Computed values

Crystal & Symmetry & System & Functional & Remark & Result \\
\hline
Co₃Sn₂ & R3̄m, rhombohedral & neutral vacancy on the tin sublattice (VSn) (6-fold site), supercell of 30 atoms & r2SCAN & - & average displacement of first-nearest-neighbor atoms away from the defect site 0.051 Å; maximum displacement of a host atom from its unrelaxed position 0.267 Å \\
Heusler LiNi₂Ge & - & neutral vacancy on the germanium sublattice (VGe), supercell of 32 atoms & r2SCAN & - & average displacement of first-nearest-neighbor atoms away from the defect site -0.017 Å; maximum displacement of a host atom from its unrelaxed position 0.017 Å \\
NbMo₄Pt₂Cu & P4̄m2, tetragonal & neutral niobium antisite on the platinum site (NbPt), supercell of 32 atoms & r2SCAN & - & average displacement of first-nearest-neighbor atoms away from the defect site 0.010 Å; maximum displacement of a host atom from its unrelaxed position 0.152 Å \\
V₂W & Fd3̄m, cubic & neutral vacancy on the tungsten sublattice (v_W), supercell of 24 atoms & r2SCAN & - & average displacement of first-nearest-neighbor atoms away from the defect site -0.017 Å; maximum displacement of a host atom from its unrelaxed position 0.087 Å \\
TaNb2Fe8Al & P3m1 & neutral Nb vacancy (next to 1 Al, 12 Fe and 3 Ta), 36-atom cell & r2SCAN & - & average displacement of first-nearest-neighbor atoms away from the defect site -0.035 Å; maximum displacement of a host atom from its unrelaxed position 0.154 Å \\
TaCuGe2 & P4/nmm & neutral Cu-on-Ta antisite, 32-atom cell & r2SCAN & - & average displacement of first-nearest-neighbor atoms away from the defect site -0.009 Å; maximum displacement of a host atom from its unrelaxed position 0.057 Å \\
SrCaIr₂Si₂ & P4mm, tetragonal & neutral calcium antisite on the strontium site (CaSr), supercell of 24 atoms & r2SCAN & - & average displacement of first-nearest-neighbor atoms away from the defect site -0.007 Å; maximum displacement of a host atom from its unrelaxed position 0.039 Å \\
TiAl₂ & Pmmn, orthorhombic & neutral vacancy on the titanium sublattice (VTi), supercell of 24 atoms & r2SCAN & - & average displacement of first-nearest-neighbor atoms away from the defect site -0.053 Å; maximum displacement of a host atom from its unrelaxed position 0.211 Å \\
CdZn₅O₆ & C2/m, monoclinic & neutral cadmium antisite on the zinc site (CdZn) (site 3 of 3), supercell of 24 atoms & r2SCAN & - & average displacement of first-nearest-neighbor atoms away from the defect site 0.103 Å; maximum displacement of a host atom from its unrelaxed position 0.117 Å \\
B6N3P2As & P3m1 & neutral P-on-B antisite (site 5 of 6), 48-atom cell & r2SCAN & doubtful: the result may have an error that comes from the set-up or the analysis & average displacement of first-nearest-neighbor atoms away from the defect site 0.193 Å \\
TiNbCo₆ & Fm3̄m, cubic & neutral vacancy on the cobalt sublattice (VCo), supercell of 32 atoms & r2SCAN & - & average displacement of first-nearest-neighbor atoms away from the defect site -0.025 Å; maximum displacement of a host atom from its unrelaxed position 0.111 Å \\
As & P-3m1 & neutral As vacancy, 36-atom cell & r²SCAN+D3(BJ) & - & average displacement of first-nearest-neighbor atoms away from the defect site -0.011 Å; maximum displacement of a host atom from its unrelaxed position 0.099 Å \\
Cs₂Te₃ & Immm, orthorhombic & neutral vacancy on the cesium sublattice (VCs), supercell of 35 atoms & r2SCAN & - & average displacement of first-nearest-neighbor atoms away from the defect site 0.052 Å; maximum displacement of a host atom from its unrelaxed position 0.246 Å \\
Hf₃CN₂ & P1̄, triclinic & neutral nitrogen antisite on the carbon site (NC), supercell of 24 atoms & r2SCAN & - & average displacement of first-nearest-neighbor atoms away from the defect site 0.020 Å; maximum displacement of a host atom from its unrelaxed position 0.025 Å \\
PtCuAl₂ & Fm3̄m, cubic & neutral platinum antisite on the copper site (PtCu), supercell of 32 atoms & r2SCAN & - & average displacement of first-nearest-neighbor atoms away from the defect site 0.015 Å; maximum displacement of a host atom from its unrelaxed position 0.046 Å \\
TaCuAl₆ & P4/mmm, tetragonal & neutral aluminum antisite on the tantalum site (AlTa), supercell of 32 atoms & r2SCAN & - & average displacement of first-nearest-neighbor atoms away from the defect site -0.027 Å; maximum displacement of a host atom from its unrelaxed position 0.092 Å \\
BaAl₂Sn₂ & P4/nmm, tetragonal & neutral aluminum antisite on the tin site (AlSn) (4-fold site), supercell of 30 atoms & r2SCAN & - & average displacement of first-nearest-neighbor atoms away from the defect site -0.095 Å; maximum displacement of a host atom from its unrelaxed position 0.109 Å \\
Ba2ZrSnO6 & P4/mmm & neutral Ba vacancy, 30-atom cell & r2SCAN & - & average displacement of first-nearest-neighbor atoms away from the defect site 0.094 Å; maximum displacement of a host atom from its unrelaxed position 0.117 Å \\
KBa2TlI6 & R3 & neutral I vacancy (site 1 of 2), 30-atom cell & r2SCAN & - & average displacement of first-nearest-neighbor atoms away from the defect site -0.271 Å; maximum displacement of a host atom from its unrelaxed position 0.988 Å \\
RuCo₂Cu & P4/mmm, tetragonal & neutral vacancy on the copper sublattice (VCu), supercell of 32 atoms & r2SCAN & - & average displacement of first-nearest-neighbor atoms away from the defect site -0.032 Å; maximum displacement of a host atom from its unrelaxed position 0.064 Å \\
Ti₃VPdSi₃ & Pm, monoclinic & neutral vanadium antisite on the palladium site, supercell of 32 atoms & r2SCAN & - & average displacement of first-nearest-neighbor atoms away from the defect site -0.047 Å; maximum displacement of a host atom from its unrelaxed position 0.510 Å \\
Hf8C3N3 & P-1 & neutral C vacancy (site 1 of 2), 28-atom cell & r2SCAN & - & average displacement of first-nearest-neighbor atoms away from the defect site 0.071 Å; maximum displacement of a host atom from its unrelaxed position 0.119 Å \\
Y8Si3Te3Se & R-3m & neutral Si vacancy, 30-atom cell & r2SCAN & - & average displacement of first-nearest-neighbor atoms away from the defect site 0.027 Å; maximum displacement of a host atom from its unrelaxed position 0.052 Å \\
La₂Pt₃Al₄Sn & P4̄m2, tetragonal & neutral aluminum antisite on the platinum site (AlPt) (4-fold site), supercell of 30 atoms & r2SCAN & - & average displacement of first-nearest-neighbor atoms away from the defect site 0.159 Å; maximum displacement of a host atom from its unrelaxed position 0.173 Å \\
Ga3Al3P4As2 & P3m1 & neutral Ga vacancy (site 1 of 3), 48-atom cell & r2SCAN & - & average displacement of first-nearest-neighbor atoms away from the defect site 0.004 Å; maximum displacement of a host atom from its unrelaxed position 0.044 Å \\
Y₃Sc₂InN₆ & P2/m, monoclinic & neutral indium antisite on the scandium site (InSc), supercell of 24 atoms & HSE06 & - & average displacement of first-nearest-neighbor atoms away from the defect site 0.068 Å; maximum displacement of a host atom from its unrelaxed position 0.099 Å \\
Ag₄Cu & I4/mmm, tetragonal & neutral silver antisite on the copper site (AgCu), supercell of 25 atoms & r2SCAN & - & average displacement of first-nearest-neighbor atoms away from the defect site 0.050 Å; maximum displacement of a host atom from its unrelaxed position 0.072 Å \\
InTeI & C2/m, monoclinic & neutral tellurium antisite on the iodine site (TeI), supercell of 36 atoms & r²SCAN+D3(BJ) & - & average displacement of first-nearest-neighbor atoms away from the defect site -0.120 Å; maximum displacement of a host atom from its unrelaxed position 0.166 Å \\
ordered Hf₀.₈Ti₀.₂S₂ & P3̄m1, trigonal & neutral vacancy on the sulfur sublattice (VS) (site 1 of 5), supercell of 45 atoms & r²SCAN+D3(BJ) & - & average displacement of first-nearest-neighbor atoms away from the defect site 0.295 Å; maximum displacement of a host atom from its unrelaxed position 0.319 Å \\
Sc₃ZrSn₂N₂ & P3m1, trigonal & neutral vacancy on the tin sublattice (VSn) (next to 3 Sc, 6 Sn and 3 Zr), supercell of 32 atoms & r2SCAN & - & average displacement of first-nearest-neighbor atoms away from the defect site -0.006 Å; maximum displacement of a host atom from its unrelaxed position 0.081 Å \\
RbLi₂F₃ & I4/mmm, tetragonal & neutral vacancy on the fluorine sublattice (VF) (4-fold site), supercell of 30 atoms & r2SCAN & - & average displacement of first-nearest-neighbor atoms away from the defect site 0.094 Å; maximum displacement of a host atom from its unrelaxed position 0.094 Å \\
InGa2Al3Sb6 & Pm & neutral Ga vacancy (site 1 of 2), 48-atom cell & r2SCAN & - & average displacement of first-nearest-neighbor atoms away from the defect site -0.289 Å; maximum displacement of a host atom from its unrelaxed position 0.372 Å \\